{"compound": "NdRuSi3", "space_group": "I4mm", "method": "SevenNet-0 (machine-learned potential)", "V/N [Å3/atom]": 17.8}
{"compound": "KNaCu2Se2", "space_group": "P-3m1", "system": "biaxial ε∥ = -3%, (0001) plane", "method": "PET-OMAD-S+D3(BJ) (machine-learned potential)", "strain energy per atom [meV atom⁻¹]": 21.23, "average in-plane normal stress (+ tensile, − compressive) [GPa]": -6.002}